{"compound": "bare CoSi2(111), ending in a Si-Co-Si trilayer", "system": "ordered monolayer of the thiol C4H10S (R-SH → RS* + ½ H2, R = butyl), 4.1 molecules/nm², 2 per cell", "method": "r2SCAN+rVV10 on rev-vdW-DF2 geometries", "remark": "this kind of calculation missed its lab check; such changes were mostly too negative", "work function shift ΔΦ on coating [eV]": -1.95}
{"compound": "bare MgO(100)", "system": "one impact of a neutral 15 eV Ar atom, incident along the normal, on a line that passes 1.09 Å from O at the top and 1.11 Å from Mg at the top, slab at 0 K, at the moment of the greatest force on the projectile", "method": "r2SCAN+rVV10 on r2SCAN geometries", "remark": "not checked against measurements; one trajectory, not a mean", "potential energy referenced to the undisturbed surface and a distant projectile [eV]": 7.60}
{"compound": "reaction Ir(EtCp)(CO)2* → Ir(cyclo[C(CHCH3)CHCHCHCH])(CO)2* + H* on Ir(111)", "method": "optB88-vdW//rev-vdW-DF2", "remark": "the same calculation in rev-vdW-DF2 missed its lab check; an adsorbate's ring lies on the surface, and has nearly left its metal", "activation barrier relative to the adsorbed reactant [eV]": 0.59}
{"compound": "Cu substituting for Al at the Σ7 (321)[1̄11] symmetric tilt grain boundary in CsCl-type NiAl", "system": "0.92 nm² per solute atom", "method": "RPBE", "remark": "not checked against measurements", "ΔE_seg for the lowest-energy segregation site, bulk NiAl substitutional reference (negative = attractive) [eV]": -0.32}
{"compound": "reaction CH3CH(CH3)CH3* → CH3CH(CH2)CH3* + H* on Al-terminated γ-TiAl(110) precovered with 4.4 Al(CH3) per nm²", "system": "periodic surface cell of 1.37 square nanometres", "method": "optB88-vdW//rev-vdW-DF2", "remark": "the same calculation in rev-vdW-DF2 missed its lab check on clean surfaces' barriers", "activation barrier relative to the adsorbed reactant [eV]": 1.80, "activation energy of the reverse reaction from the separately adsorbed products [eV]": 0.94, "apparent activation barrier, referenced to the gas-phase reactant [eV]": 1.32, "E_TS(covered) − E_TS(clean), both relative to the gas phase [eV]": 0.11}
{"compound": "reaction CH2C(CH2)NC* → CH2CCH2* + CN* on Ni-terminated δ-Ni2Si(100) (axes b < a < c) precovered with 7.6 Si per nm²", "system": "periodic surface cell of 1.05 square nanometres", "method": "RPBE//rev-vdW-DF2", "remark": "the barrier may be too high, as the path starts above the reactants' lowest state", "activation barrier relative to the adsorbed reactant [eV]": 1.27, "activation energy of the reverse reaction from the separately adsorbed products [eV]": 1.09, "E_TS(covered) − E_TS(clean), both relative to the gas phase [eV]": 0.25}
{"compound": "SiO₂(101) (α-cristobalite, 4.9 single silanols/nm²)", "system": "band of the O-H stretch of hydrogen-bonded OH bonded to Si (the lower in wavenumber of 2 such; one mode per cell) at the reacting site before the step Sn-O-H* + HfCl4 → Sn-O-HfCl3* + HCl (earlier: SnCl4 binds at O-H and loses Cl as HCl, then H2O replaces the grafted group's Cl with OH, releasing HCl (three times)), slab model with a cell area of 1.6 nm²", "method": "r2SCAN+rVV10", "remark": "such values missed their lab check in r2SCAN+rVV10", "harmonic normal-mode frequency [1/cm]": 3368, "harmonic wavenumber ν̃ of the deuterated analogue (D instead of H) [1/cm]": 2458}
{"compound": "amorphous gallium-zinc oxide (1:1 Ga:Zn)", "system": "Zn atom (bonded to 5 O; 3.28 Å from the defect) at interstitial H (charge -1; as H on metal; nearest metals Ga at 1.6 Å, Ga at 2.5 Å, Zn at 2.7 Å, Ga at 2.8 Å and Zn at 3.0 Å)", "method": "HSE06 on r2SCAN geometries", "remark": "such values missed their lab check; a learned potential made the glass; usually not the lowest form at this charge; includes a lasting rearrangement of the glass", "⁶⁷Zn quadrupolar coupling constant C_Q [MHz]": 30.3}